First-principles data

[r²SCAN+rVV10] (0001) Si₂Te₃ surface (#162): WF = 4.72 eV
[r2SCAN] (112̄0) Zr₅CuSb₃ surface (#193): WF = 4.01 eV
[r2SCAN] (010) AuGe₄ surface (#68), alternate slab termination: WF = 4.62 eV
[r2SCAN] Hf6NiAl2 (P-62m), (10-10) surface, no spin: WF = 4.10 eV
[r2SCAN] (201) Ta₂Nb₂C₃ surface (#12): WF = 3.48 eV
[r2SCAN] (101̄1) Hf₂Te₃ surface (#148): WF = 4.11 eV
[r2SCAN] Sc2CoGe2 (C2/m), (20-1) surface: WF = 3.32 eV
[r2SCAN] (211) Nb₅Ga₃ surface (#140): WF = 3.69 eV
[r2SCAN] (100) thiospinel CuTi₂S₄ surface: WF = 5.01 eV
[r2SCAN] (103) Ti₄WIr₃ surface (#139): WF = 3.76 eV
[r2SCAN] CrB-type ScSi (Cmcm), (101) surface: WF = 4.06 eV
[r2SCAN] YCuSi2 (Cmcm), (001) surface: WF = 3.97 eV